HfSb (P213): theory against experiment

Lattice constant a
- measured: 5.59 Å (FeSi type (B20))
- calculated, PBEsol: 5.562 Å
- calculated, r²SCAN: 5.611 Å